Within ωB97M-V//r²SCAN+rVV10, the reaction Ti* + 4 CH3OH(g) → Ti vacancy holding 4 H + Ti(OCH3)4(g) at a top Ti atom (originally bonded to 5 O) on uncovered (110) surface of TiO2 in the rutile structure (1.15 nm² cell) (remark: r2SCAN+rVV10 missed its lab check on which materials etch; sensitive to the slab's thickness) is found to have an overall reaction energy per atom removed of -0.91 eV.